First-principles data

Q: What does HSE give for the point defect W_{Al} in AlN (charge +1, spin 1, about C3v symmetry, nucleus: Al with 4 N at 1.86 to 1.92 Å, 2.96 Å from the atom with the most spin, mean of 3 alike) (remark: the isotropic part lacks core polarization)?
A: The isotropic ²⁷Al hyperfine coupling a is 17.7 MHz and the axial ²⁷Al hyperfine coupling b (A∥ = a + 2b) is 0.86 MHz.

Q: What does DD-PBE0 on HSE06 geometries give for the V_{O}–V_{O} center in θ-Al₂O₃ (C2/m) (charge -1, spin 1/2, on the O site with 3 Al at a mean 1.83 Å and the O site with 3 Al at a mean 1.79 Å, about C1 symmetry, nucleus: Al with 3 O at 1.81 to 1.91 Å, 2.93 Å from the atom with the most spin) (remark: the isotropic part lacks core polarization)?
A: The isotropic ²⁷Al hyperfine coupling a is 26.3 MHz and the axial ²⁷Al hyperfine coupling b (A∥ = a + 2b) is 16.6 MHz.